Calculated properties

We ran DFT-HSE06 on Cs2PSe5 (P-1) and found that its calculated band gap is 2.33 eV.